ZrTiO4 (I41/amd), +1.5% biaxial strain in the (100) plane
functional: GGA-PBE
average electron effective mass: 1.28 mₑ

GaSbO4 (P3121)
functional: LDA
average electron effective mass: 0.32 mₑ